Simulation summary

tetragonal Cs5P5Se12 (P-4), structure from r2SCAN with the rVV10 vdW correction by LC-ωPBE -> computed Eg (direct) 6.88 eV; vs experiment: optical gap = 2.17 eV (approximate, absorption edge)
skutterudite CoSb3, based on the r2SCAN crystal structure by DD-r2SCANH -> computed Eg (direct) 0.58 eV; vs experiment: band gap = 0.04 eV (skutterudite, p-type, low-temperature quantum oscillations, Shubnikov-de Haas)